Computed values

With LDA, we obtain for the (11-20) CdZnSSe surface (No. 156) (4.0 Å thick film) (remark: doubtful: it includes the strain energy of another functional's geometry) a surface formation energy of 0.44 J/m^2.

With GGA-PBEsol, we obtain for the (001) rock-salt KH surface (22.4 Å thick film) a surface formation energy of 0.15 J/m^2.

With GGA-PBEsol, we obtain for the (010) ZrP2 surface (No. 62) (3.5 Å thick film) a surface formation energy of 1.32 J/m^2.

With GGA-PBE, we obtain for the (11-20) surface of AuAg (P-6m2) (7.3 Å film) a surface formation energy of 0.88 J/m^2.

Calculations on the (001) surface of stishovite (SiO2) (P42/mnm) (6.7 Å film) with SevenNet-l3i5 (machine-learned potential) yield a surface formation energy of 2.56 J/m^2. Experimentally, SiO2 (amorphous) has a mean surface energy of 0.259 J/m² (296 K, surface in air, HF solution calorimetry).

Calculations on the (010) MgZnO2 surface (No. 26) (5.7 Å thick film) with rigid-ion Morse (force field) yield a surface formation energy of 1.22 J/m^2.

Calculations on the (10-10) AlCu surface (No. 166) (4.8 Å thick film) with PET-MAD-S 1.6 (machine-learned potential) yield a surface formation energy of 1.21 J/m^2.

With GGA-PBEsol, we obtain for the (0001) Cu2ZrP2 surface (No. 164) (6.1 Å thick film) a surface formation energy of 0.82 J/m^2.

With LDA, we obtain for the (100) Pd2PtCo3O6 surface (No. 12) (6.3 Å thick film) a surface formation energy of 2.50 J/m^2.

Calculations on the (001) MgGeO3 surface (No. 12) (12.5 Å thick film) with MACE-MPA-0 (machine-learned potential) yield a surface formation energy of 0.64 J/m^2.

Calculations on the (0001) Te surface (No. 152) (10.0 Å thick film) with PET-OMat-S (machine-learned potential) yield a surface formation energy of 0.32 J/m^2.

With SevenNet-0 (machine-learned potential), we obtain for the (10-11) A-type La2O3 surface (8.9 Å thick film) a surface formation energy of 0.82 J/m^2.